First-principles data

| Formula | Space group | System | Method | Remark | Result |
|---|---|---|---|---|---|
| interstitial O in amorphous In-Ga-Zn oxide (In:Ga:Zn = 3:1:1) | - | at a site where it rests at charge 0 as a peroxide ion, with O bonded to In at 2.19 Å, In at 2.24 Å, and O bonded to Zn at 2.05 Å, In at 2.21 Å, In at 2.22 Å, Fermi level at the conduction band minimum, against ½O2 | HISS | a learned potential made the glass; not checked against measurements, and a related check on crystals missed; a single hole may be bound too weakly; one site in one model | ΔEf (charge -1) 0.15 eV |
| tetragonal Al2CaZn2 | I4/mmm | - | RPBE + Boltzmann transport | the same calculation in r2SCAN missed its lab check | phonon-limited electron mean free path at 295 K along the a axis, calculated as ρλ divided by the phonon-limited resistivity 13.3 nm; electron mean free path λ along c at 295 K, from the ρλ product and the phonon-limited resistivity 10.6 nm; current-weighted electron mean free path along the a axis at 295 K 14.3 nm; current-weighted electron mean free path along the c axis at 295 K 11.2 nm |